According to HSE06, B2CaPt6(10-11) (#191) (slab thickness = 3.6 Å) (remark: doubtful: it includes the strain energy of another functional's geometry) has a surface energy of 1.6 J/m2.
According to r2SCAN+SOC, a neutral Sc interstitial in HfSbSc (#129) (24-atom host supercell, chemical potentials taken from the elemental phases) has an E_form of 3.1 eV.
At the PBEsol level, a Zn atom occupying a Ga lattice site in AgGa2LiS4 (#121) (1 out of 8) shows a maximum spin magnetic moment on a single atom of 0.061 Bohr magnetons.
According to SG4, a neutral He interstitial in AuAg2GeSe4 (I-4) (32-atom cell, from the pure elements) (remark: doubtful: it includes the strain energy of another functional's geometry) has an E_form of 0.7 eV.
At the evGW0@r2SCAN level, Al2Ga3InSb6 (#5) shows a calculated largest spacing between adjacent energy levels near the Fermi level of 1.208 eV and a calculated energy gap between occupied and unoccupied states of 1.208 eV.
At the HISS level, AsPt(10-10) (#194) (slab thickness = 6.7 Å) shows a mean density of states in a window of roughly ±0.2 eV centred on EF of 0.529 states/eV per atom.
According to r2SCAN-L, a Pb atom occupying a Nb lattice site in alpha-NbPd3 (1 out of 9) has a mean density of states in a window of roughly ±0.4 eV centred on EF of 0.511 states/eV per atom.
According to r2SCAN+D3(BJ)-ATM, a Sn atom occupying an In lattice site (4-fold site) in In2S4Sc (#74) (1 out of 8) has a mean density of states in a window of roughly ±0.4 eV centred on EF of 0.289 states/eV per atom.
At the r2SCAN+SOC level, I substituting for Te (site 1 of 2) in NbMo3Se6Te2 (P3m1) (1 in 8) shows a mean density of states in a window of roughly ±0.4 eV centred on EF of 0.333 states/eV per atom.
According to r2SCAN+rVV10, AuFePt2(11-20) (#166) (slab thickness = 4.1 Å) has a net spin moment of 1.1 Bohr magnetons per atom.
At the MS0 level, a slab cut parallel to the (100) plane of Al3V2 (approximately 9 Å thick, {310} in cubic notation) shows a mean density of states in a window of roughly ±0.2 eV centred on EF of 0.686 states/eV per atom.
According to PET-OMat-S (machine-learned potential), CrMn2Ni (#123) has a minimum optical phonon frequency ω_min at the Γ point (imaginary modes negative) of 164.1 cm-1.